Calculated properties

- BaV2O2F8 (P-1): r2SCAN+rVV10 electron mass (at 8° from b) 8.9 m_e, electron mass (at 10° from the normal to the bc plane) 17 m_e, electron mass (at 26° from c) 41 m_e
- Sr3Al2Ge3 (Cmcm): r2SCAN elastic constant (C44) 31.4 GPa, elastic constant (C55) 32.7 GPa, elastic constant (C66) 19.6 GPa
- MgRu4Sn3 (I4/mmm): r2SCAN states at the Fermi level 0.30 per eV per atom
- BaMgAs2 (I4/mmm): r2SCAN+rVV10 mean Bader charge (Ba) 1.33 e, mean Bader charge (Mg) 1.58 e, mean Bader charge (As) -1.45 e